First-principles data

Task: estimate the r²SCAN on HSE06 geometries result for Ru on the Si site in 3C-carborundum (F-43m) (3C polytype, charge +1, spin 1/2, about D2d symmetry, nucleus: C with 4 Si at 1.88 to 1.89 Å, 3.63 Å from the atom with the most spin, mean of 4 alike) (remark: in a test radical the isotropic part was over 25% off the all-electron value).
Answer: ¹³C isotropic hyperfine parameter a_iso 2.85 MHz and ¹³C anisotropic hyperfine parameter b (A∥ = a + 2b) 1.02 MHz

Q: What does PBEsol on HSE06 geometries give for Mo on a lattice site in cubic diamond (carbon) (charge -1, spin 1/2, about D2d symmetry, nucleus: C with 4 C at 1.52 to 1.55 Å, 3.93 Å from the atom with the most spin, mean of 4 alike)?
A: The ¹³C isotropic hyperfine parameter a_iso is 3.77 MHz, the ¹³C anisotropic hyperfine parameter b (A∥ = a + 2b) is 0.74 MHz and the local spin population from Voronoi analysis is 0.005 electrons.